{"formula": "beta-Ga2O3", "sg": "C2/m", "case": "Li on Ga's site next to N on O's site, charge +2, spin 1/2, on the Ga site with 4 O at a mean 1.84 Å and the O site with 3 Ga at a mean 1.87 Å, about C1 symmetry, nucleus: Ga with 6 O at 1.91 to 2.17 Å, 3.03 Å from the atom with the most spin", "xc": "hybrid DFT (HSE06)", "remark": "the isotropic part lacks core polarization", "Fermi contact term for ⁶⁹Ga [MHz]": 34.9, "axial hyperfine coupling constant b of ⁶⁹Ga (with A∥ = a + 2b) [MHz]": 4.19}
{"formula": "hexagonal GaN", "case": "nearest-neighbor Mn_Ga–Zn_Ga pair, charge +1, spin 1, about Cs symmetry, nucleus: Ga with 4 N at 1.92 to 2.03 Å, 3.2 Å from the atom with the most spin, mean of 2 alike", "xc": "DD-PBE0 on HSE06 geometries", "remark": "the isotropic part lacks core polarization", "Fermi contact term for ⁶⁹Ga [MHz]": 24.1, "axial hyperfine coupling constant b of ⁶⁹Ga (with A∥ = a + 2b) [MHz]": 2.04}
{"formula": "zinc-blende GaAs", "sg": "F-43m", "case": "Ga on As's site next to N on As's site, charge 0, spin 1, about Cs symmetry, nucleus: Ga with 3 As at 2.46 to 2.47 Å and 1 Ga at 2.48 Å, 2.48 Å from the atom with the most spin", "xc": "DD-PBE0 on HSE06 geometries", "remark": "the ground state is unsure; the isotropic part lacks core polarization", "Fermi contact term for ⁶⁹Ga [MHz]": 82.2, "axial hyperfine coupling constant b of ⁶⁹Ga (with A∥ = a + 2b) [MHz]": 10.2}